## CaLaMn2O6 (Pmn21)
r²SCAN+U results
formation energy per atom: -2.80 eV per atom